DFT results

We ran transition-state theory on rev-vdW-DF2//r2SCAN+rVV10 on MoCl5 adsorbed on a full inhibitor layer of butanethiol (bound by BuSH → C4H9S* + H*; 0.7 per nm²) on SiO$_{2}$ (amorphous, dried, strained exposed Si, 1.4 free OH/nm²) (slab cell with a surface area of 1.45 nm²) (remark: not checked against measurements; one patch of a glass that a learned potential made; the slab has a lower form; with estimated vibrations) and found that its 250 °C rate constant for desorption as the intact molecule, as log10(k/s⁻¹) is 12.1.